{"formula": "NiPt4Ga", "sg": "Cmmm, No. 65", "xc": "r2SCAN", "log moment slope with log volume": 0.82, "hydrostatic bulk modulus [GPa]": 238}
{"formula": "Hf3Zn4Ga2", "sg": "C2/m, No. 12", "xc": "r2SCAN", "reflectance (450 nm) [%]": 43, "reflectance (550 nm) [%]": 49, "reflectance (633 nm) [%]": 50, "reflectance (650 nm) [%]": 50}
{"formula": "ReP4", "sg": "Pbca, No. 61", "xc": "r2SCAN", "electrons per atom (filled shells, Re 5d)": 6.3, "band centre from the valence band top (filled shells, Re 5d) [eV]": -2.77, "electrons per atom (filled shells, P 3p)": 3.4, "band centre from the valence band top (filled shells, P 3p) [eV]": -5.15}
{"formula": "Sc8CuIn3", "sg": "P63mc, No. 186", "xc": "r2SCAN", "volume [Å³ per atom]": 22.2}
{"formula": "BaSe3", "sg": "P21212, No. 18", "xc": "r2SCAN+rVV10", "bulk over shear modulus": 1.65, "longitudinal sound speed [km/s]": 3.32, "transverse sound speed [km/s]": 1.92, "mean sound speed [km/s]": 2.13, "Debye temperature [K]": 204, "minimum lattice thermal conductivity [W/(m K)]": 0.41}
{"formula": "Sc3AsO7", "sg": "C2221", "xc": "r2SCAN", "calculated least direct gap [eV]": 4.03}
{"formula": "Ni2RuPd", "sg": "P4/mmm", "xc": "HSE06", "calculated band gap [eV]": 0.00}
{"formula": "Ca2GaNbO6", "sg": "C2/m, No. 12", "xc": "r2SCAN", "mean Bader basin volume (Ca) [Å³]": 11.7, "mean Bader basin volume (Ga) [Å³]": 6.8, "mean Bader basin volume (Nb) [Å³]": 8.7, "mean Bader basin volume (O) [Å³]": 12.8}